| Crystal | Case | Method | Remark | Fermi level above the 4H-SiC VBM at which charge states -1 and -2 have equal formation energy [eV] |
|---|---|---|---|---|
| O at an interstitial site near the interface between (112̄0)-oriented 4H-SiC and its SiO₂ overlayer | 3.5 Å into amorphous SiO₂ from interface 1, bonded to 1 O + 1 Si at charge +1 and to 2 Si at charge -2 | TASK | one site in one model; one charge is only metastable; the defect moves or rebonds away from this site; not converged with the cell's size; its depth differs with its charge; the same calculation in HSE06 missed its lab check | -0.04 |